DFT results

## TiN (100), bare, bis(ethylcyclopentadienyl)ruthenium adsorbed on a full inhibitor layer of N,N-dimethylaniline (bound by PhNMe2 → C8H10N* + ½ H2; 2.2 per nm²), less one molecule per cell,, surface cell area 1.78 nm²
r²SCAN+rVV10 results
remark: not checked against measurements; its electronic state is in doubt
molecular adsorption energy (negative if bound): -1.37 eV

## bare W(110) surface, AlCl3 adsorbed on a full inhibitor layer of (dimethylamino)trimethylsilane (bound by SiMe3(NMe2) → SiC5H14N* + ½ H2; 2.0 per nm²), surface cell area 1.48 nm²
rev-vdW-DF2//r²SCAN+rVV10 results
remark: not checked against measurements
molecular adsorption energy (negative if bound): -1.26 eV

## bare Ru(0001) surface, (cyclopentadienyl)tris(dimethylamido)hafnium adsorbed on a full inhibitor layer of N,N-dimethylaniline (bound by PhNMe2 → C8H10N* + ½ H2; 1.9 per nm²), surface cell area 1.57 nm²
optB88-vdW//r²SCAN+rVV10 results
remark: not checked against measurements
molecular adsorption energy (negative if bound): -0.95 eV

## amorphous HfO2 with 6.7 OH per nm², pyridine adsorbed, 1.19 nm² cell
rev-vdW-DF2//r²SCAN+rVV10 results
remark: not checked against measurements; one patch of a glass that a learned potential made
molecular adsorption energy (negative if bound): -1.19 eV

## a-Al2O3 with chemisorbed Mo(NMe2)3 (OH: 7.2 nm⁻², bound through O, formed from Mo(NMe2)4 + O-H* with HNMe2 released), H2 adsorbed, surface cell area 1.11 nm²
ωB97M-V//r²SCAN+rVV10 results
remark: not checked against measurements; a structure isn't fully relaxed; its electronic state is in doubt; one patch of a glass that a learned potential made; the precursor's own reaction is doubtful; the slab has a lower form
molecular adsorption energy (negative if bound): -0.09 eV

## amorphous Si3N4 with surface densities of 4.3 NH2 and 4.3 NH per nm², trimethylaluminium adsorbed, surface cell area 1.16 nm²
r²SCAN+rVV10 results
remark: not checked against measurements; one patch of a glass that a learned potential made; the slab has a lower form
molecular adsorption energy (negative if bound): -1.66 eV

## model native oxide of Cu: Cu2O(100), bridging OH coverage 5.6 per nm², tricarbonyl(trimethylenemethane)ruthenium adsorbed on a full inhibitor layer of 3-hexyne (bound by hexyne + H* → C6H11*; 2.8 per nm²), surface cell area 1.43 nm²
r²SCAN+rVV10 results
remark: not checked against measurements
molecular adsorption energy (negative if bound): -0.53 eV

## amorphous SiO2 with 4.1 OH/nm², tricarbonyl(trimethylenemethane)ruthenium adsorbed on a full inhibitor layer of methanesulfonic acid (bound by MeSO3H + OH* → CH3SO3* + H2O; 3.4 per nm²), less one molecule per cell,, surface cell area 1.45 nm²
rev-vdW-DF2//r²SCAN+rVV10 results
remark: not checked against measurements; one patch of a glass that a learned potential made; the slab has a lower form
molecular adsorption energy (negative if bound): -0.75 eV

## amorphous TiO2 with 4.1 OH per nm², MoCl5 adsorbed on a full inhibitor layer of bis(dimethylamino)dimethylsilane (bound by SiMe2(NMe2)2 + H* → SiC4H12N* + C2H7N; 2.0 per nm²), less one molecule per cell,, 1.46 nm² cell
r²SCAN+rVV10 results
remark: not checked against measurements; one patch of a glass that a learned potential made
molecular adsorption energy (negative if bound): -1.54 eV

## amorphous Si2N2O with 1.7 NH2, 3.4 OH and 3.4 NH per nm², tricarbonyl(trimethylenemethane)ruthenium adsorbed, 1.18 nm² cell
r²SCAN+rVV10 results
remark: not checked against measurements; one patch of a glass that a learned potential made; the slab has a lower form
molecular adsorption energy (negative if bound): -0.73 eV

## bare Mo(110) surface, H2 adsorbed on a full inhibitor layer of benzenethiol (bound by PhSH → C6H5* + S* + ½ H2; 2.0 per nm²), surface cell area 1.54 nm²
r²SCAN+rVV10 results
remark: this method missed its lab check on layers' densities and losses
molecular adsorption energy (negative if bound): -0.08 eV

## bare Cu(111) surface, RuO4 adsorbed on a full inhibitor layer of iodoethane (bound by EtI → C2H5* + I*; 2.7 per nm²), surface cell area 1.48 nm²
rev-vdW-DF2//r²SCAN+rVV10 results
remark: not checked against measurements
molecular adsorption energy (negative if bound): -2.18 eV

## bare Pt(111) surface, H2 adsorbed, surface cell area 1.07 nm²
rev-vdW-DF2//r²SCAN+rVV10 results
remark: this method missed its lab check on desorption; its electronic state is in doubt
molecular adsorption energy (negative if bound): -0.05 eV

## (0001) face of 4H-SiC with a single OH on every outermost silicon, (dimethylamino)trimethylsilane adsorbed, surface cell area 0.98 nm²
HSE06-D3(BJ)//r²SCAN+rVV10 results
remark: not checked against measurements; on the hexagonally stacked one of this polytype's two terraces
molecular adsorption energy (negative if bound): -0.63 eV

## bare C54-TiSi2(001) slab, HfCl4 adsorbed on a full inhibitor layer of acetic acid (bound by AcOH → C2H3O2* + H*; 3.2 per nm²), surface cell area 1.57 nm²
optB88-vdW//r²SCAN+rVV10 results
remark: not checked against measurements; the slab has a lower form
molecular adsorption energy (negative if bound): -1.66 eV

## bare Co(0001) surface, butanethiol adsorbed, surface cell area 0.84 nm²
rev-vdW-DF2//r²SCAN+rVV10 results
remark: this method missed its lab check on desorption
molecular adsorption energy (negative if bound): -1.40 eV